Zr3Bi2Te in Cmcm was studied in DFT (r2SCAN), where its states at Fermi level with spin-orbit coupling equals 0.17 per eV per atom.
WCrAsO in P4/nmm was studied in DFT (r2SCAN), where its states at Fermi level with spin-orbit coupling equals 0.27 per eV per atom.
Ni4AuS8 in F-43m was studied in DFT (r2SCAN), where its states at Fermi level with spin-orbit coupling equals 0.46 per eV per atom.
ScIrZn2 in Pmmn was studied in DFT (r2SCAN), where its states at Fermi level with spin-orbit coupling equals 0.43 per eV per atom and its cohesive energy with spin-orbit coupling equals 3.92 eV/atom.
BaCuSn4 in Cmcm was studied in DFT (r2SCAN), where its states at Fermi level with spin-orbit coupling equals 0.41 per eV per atom.
Within DFT (r2SCAN), CaSn2 in Cmmm is found to have a states at Fermi level with spin-orbit coupling of 0.36 per eV per atom.
Within r²SCAN+rVV10, Rb2Au2UTe4 in C2/m is found to have a states at Fermi level with spin-orbit coupling of 0.30 per eV per atom.
Within DFT (r2SCAN), MgHfTa in Cmme is found to have a states at Fermi level with spin-orbit coupling of 0.92 per eV per atom and a cohesive energy with spin-orbit coupling of 5.00 eV/atom.
NaPb2RhO6 in R3 was studied in DFT (r2SCAN), where its states at Fermi level with spin-orbit coupling equals 0.21 per eV per atom.
Sn5BiSb4 in I4/mmm was studied in r²SCAN+rVV10, where its states at Fermi level with spin-orbit coupling equals 0.39 per eV per atom.
MgPt2Ga2 in Pmmn was studied in DFT (r2SCAN), where its states at Fermi level with spin-orbit coupling equals 0.32 per eV per atom.
Within DFT (r2SCAN), Fe2Co5Ir in I4/mmm is found to have a states at Fermi level with spin-orbit coupling of 0.64 per eV per atom and a cohesive energy with spin-orbit coupling of 4.93 eV/atom.
Within DFT (r2SCAN), Ba2ScPt4Sn3 in P-4m2 is found to have a states at Fermi level with spin-orbit coupling of 0.49 per eV per atom.
YbInI4 in P2/m was studied in r²SCAN+rVV10, where its states at Fermi level with spin-orbit coupling equals 1.41 per eV per atom.
Within r²SCAN+U, Am2TaVO6 in P2_1/c is found to have a states at Fermi level with spin-orbit coupling of 0.91 per eV per atom.
Within DFT (r2SCAN), EuNp4N5 in R-3m is found to have a states at Fermi level with spin-orbit coupling of 0.85 per eV per atom.
Ta3MoSeS7 in R3m was studied in r²SCAN+rVV10, where its states at Fermi level with spin-orbit coupling equals 0.49 per eV per atom.
La3Zn3Sn2 in Cmcm was studied in DFT (r2SCAN), where its states at Fermi level with spin-orbit coupling equals 0.59 per eV per atom.
HgInCl in I4/mmm was studied in r²SCAN+rVV10, where its states at Fermi level with spin-orbit coupling equals 0.07 per eV per atom.
Mo2Rh4Pt3 in C2/m was studied in DFT (r2SCAN), where its states at Fermi level with spin-orbit coupling equals 0.99 per eV per atom.
Within DFT (r2SCAN), La8AuZn2 in C2/m is found to have a states at Fermi level with spin-orbit coupling of 0.86 per eV per atom.
Within DFT (r2SCAN), ScIr2Si2 in P4/nmm is found to have a states at Fermi level with spin-orbit coupling of 0.47 per eV per atom and a cohesive energy with spin-orbit coupling of 6.24 eV/atom.
Ba4AuZn in P4/mmm was studied in r²SCAN+rVV10, where its states at Fermi level with spin-orbit coupling equals 0.96 per eV per atom.
Within r²SCAN+rVV10, Rb2Pa2PuSe6 in C2/m is found to have a states at Fermi level with spin-orbit coupling of 0.48 per eV per atom.